Computed values

r2SCAN meta-GGA predicts that AuPdRhY [Pmmm] has an E_f of -0.76 eV per atom.

r2SCAN meta-GGA predicts that NaAlGe2O6 [C2/c] has an E_f of -2.23 eV per atom.

r2SCAN meta-GGA predicts that Zn₃PtLa₂Ge₄ [P-4m2] has a Zn–Ge nearest-neighbor distance of 2.45 angstrom, a Pt–Ge nearest-neighbor distance of 2.56 angstrom and a La–Ge nearest-neighbor distance of 3.30 angstrom.

r2SCAN+rVV10 predicts that NdLaCl₆ [P-6] has an effective hole mass parallel to the ab plane of 3.5 m0 and a hole effective mass along the c axis of 1.8 m0.

r2SCAN+rVV10 predicts that GdScBr6 [C2] has an E_f of -2.02 eV per atom.

r2SCAN meta-GGA gives Hf₄ScN₅ [R-3m] a 11 component of the elastic stiffness tensor in Voigt notation of 478 GPa, a 12 component of the elastic stiffness tensor in Voigt notation of 154 GPa, a 13 component of the elastic stiffness tensor in Voigt notation of 169 GPa, a 33 component of the elastic stiffness tensor in Voigt notation of 460 GPa, a 44 component of the elastic stiffness tensor in Voigt notation of 195 GPa and a 14 component of the elastic stiffness tensor in Voigt notation of 38.0 GPa.

r2SCAN shifted to the HSE06 gap gives SrAsO₃ [P1] an absorption threshold for vertical transitions at α = 1 μm⁻¹ of 5.20 eV, a computed absorption edge offset above Eg of 0.40 eV, an absorption threshold for vertical transitions at α = 10 μm⁻¹ of 5.33 eV, an α_dir(589 nm) of 0.00 per μm and an ideal solar cell efficiency η (thickness L = 0.5 μm, direct absorption) of 0.0 %.

r2SCAN meta-GGA predicts that RuSmSi [P4/nmm] has an optical reflectivity R at 450 nm of 46 %, an optical reflectivity R at 550 nm of 46 %, an optical reflectivity R at 633 nm of 40 % and an optical reflectivity R at 650 nm of 42 %.